Computed values

r²SCAN predicts that SnHfSe₂Te₂ (space group P2/m, no. 10) has a computed electronic band gap of 0.0 eV.
PBE0@PBE predicts that GePN₃ (space group Amm2, no. 38) (on the lattice of SnPN3) has a computed electronic band gap of 2.2 eV.
HSE predicts that CuRb₅Se₃ (space group P-62m, no. 189) has a computed electronic band gap of 1.3 eV.
GW (G0W0@LDA) predicts that AlAs (-1% biaxial strain in the (001) plane) has a computed electronic band gap of 1.9 eV. When unstrained AlAs (cubic, F-43m) is measured, the band gap is 2.16 eV (indirect).
HSE06@PBE predicts that a sheet of WMoS4 (-0.75% biaxial strain in its plane) has a computed electronic band gap of 2.4 eV.
rSCAN predicts that Al₂NiTa (space group I-4m2, no. 119) (+2% uniaxial strain along [110]) has a computed electronic band gap of 0.0 eV.
HSE06@PBE gives MoSeTe (space group P-3m1, no. 164) (-2.4% biaxial strain in the (0001) plane) a computed electronic band gap of 0.9 eV.
HSE06@PBE predicts that ordered Sn₀.₂₅Ge₀.₂₅Si₀.₅O₂ (space group P2/m, no. 10) has a computed electronic band gap of 4.4 eV.